First-principles data

compound, space group, functional, remark, result
IrNi6AgAl8, Cmmm, PET-OMat-S (machine-learned potential), -, formation energy -0.60 eV/atom
Sn2SSe3, Pmn21, rev-vdW-DF2, doubtful, average electron effective mass 0.27 m₀